Computed values

ωB97M-V//ωB97X-D3(BJ) gives the gas-phase dissociation SiMe2I2⁺ (rearranged) → SiMeI2 + CH3⁺ (remark: not checked against measurements) a 0 K dissociation energy of 4.77 eV.